DFT results

Calculations on the exit-channel complex of the gas-phase TiBr4 + AlH3 → TiHBr3 + AlH2Br ligand exchange (singlet state) with ωB97X-D3(BJ) yield a titanium–bromine distance for the bond that the reaction cleaves of 4.09 Å, a Mayer bond order of the Ti–Br bond broken in the reaction of 0.03, an aluminum–hydrogen distance for the bond that the reaction cleaves of 3.32 Å, a Mayer bond order of the Al–H bond broken in the reaction of 0.00, a titanium–hydrogen distance for the bond that the reaction forms of 1.63 Å and a MBO(Ti–H) for the bond formed during the reaction of 0.92.